DFT results

[PBEsol on r2SCAN+rVV10 geometries] vacancy of oxygen at the 180-degree domain wall on (100) in polar orthorhombic (Pca21) HfO2, with the tetragonal pattern kept and the polar layers in register, charge +2, defect at (0.25, 0.25, 0.25) of the non-polar parent's cell, 4-fold O site, one defect per 51 Å² of wall, wall moving with oxygen staying in its cation tetrahedron (remark: not checked against measurements; the fixed cell favours places midway through a step; depends on the cell's width; uncorrected for its images' field, which can attract the wall): barrier for the wall to step through the defect (easier direction) = 0.036 eV, barrier for the wall to step through the defect (harder direction) = 0.239 eV, highest overall climb for the wall to pass the defect (easier direction) = 0.595 eV, highest overall climb for the wall to pass the defect (harder direction) = 0.608 eV